1. PdAuSn (space group F-43m): SevenNet-0 (machine-learned potential) energy of formation -0.17 eV per atom
2. FeSi2 (space group P4/mmm): DFT-HSE06 (remark: doubtful: it includes the strain energy of another functional's geometry) energy of formation -0.03 eV per atom [observed: formation enthalpy = -77.8 kJ/mol (tetragonal)]
3. MgAlInPbO6 (space group #146): DFT-HSE06 energy of formation -1.97 eV per atom
4. SnPt2S4Se2 (space group #156): vdW-DF-cx (remark: doubtful: it includes the strain energy of another functional's geometry) energy of formation -0.51 eV per atom
5. KTi2PbO6 (space group #15): MACE-MPA-0 (machine-learned potential) energy of formation -2.52 eV per atom
6. AuGe4 (space group #152): DFT-PBEsol energy of formation 0.14 eV per atom
7. Pt4Co4Si3Ge (space group #6): DFT-PBEsol energy of formation -0.45 eV per atom
8. V2Ni (space group #140): DFT-r2SCAN energy of formation -0.06 eV per atom